Crystal  Case  Functional  Remark  Result
a free-standing (100) film of 6 cation layers cut from polar orthorhombic (Pca21) ZrO2  polar axis c, with 4 H2O taken up on each face per 26 Å² cell  HSE06 on r²SCAN+rVV10 geometries  this method missed its lab check; some molecules are loosely bound and turn easily; sensitive to the arrangement of H; the k-mesh can miss a band edge  bulk-referenced ionization potential on the side with the higher vacuum level 8.05 eV; ionisation energy from the bulk band edge (face with the lower vacuum level) 6.48 eV
M-phase (P21/c) Hf₀.₅Zr₀.₅O₂ (100) film with 6 layers of metal ions and vacuum on both sides  Hf/Zr alternating plane by plane, after adsorption of 1 HCl per side per 27 Å² cell  HSE06 on r²SCAN+rVV10 geometries  not checked against measurements; sensitive to the arrangement of H; the k-mesh can miss a band edge  ionization energy (IE) on the side with the higher vacuum energy 8.99 eV; ionisation energy I measured to the lower of the slab's two vacuum levels 8.94 eV; EA (higher-vacuum-level surface) 4.06 eV; electron affinity Eea of the termination with the lower vacuum energy 4.01 eV; theoretical VBM–CBM gap (counting any surface states) 4.93 eV
a free-standing (101) film of 6 cation layers cut from polar orthorhombic (Pmn21) HfO2  indexed on a 3.4 × 5.1 × 3.8 Å cell, 1×2 cell, with 1 × (O²⁻ added on the positive face and O²⁻ taken off on the negative face) per 52 Å² cell  r²SCAN+rVV10  not checked against measurements; it may have no barrier to the lower form; only metastable; the k-mesh can miss a band edge  ionization energy at the positive polar face 7.84 eV; ionization energy of the negative polar surface 7.27 eV; electron affinity χ of the positively poled surface 4.20 eV; electron affinity of the negative polar surface 3.63 eV; theoretical VBM–CBM gap (counting any surface states) 3.64 eV